First-principles data

When orthorhombic CsInI2 (Pnma) is calculated with r2SCAN+rVV10, the average volume per atom is 46 Å³/atom. When half-Heusler ZrIrAs is calculated with r²SCAN, the average volume per atom is 19 Å³/atom.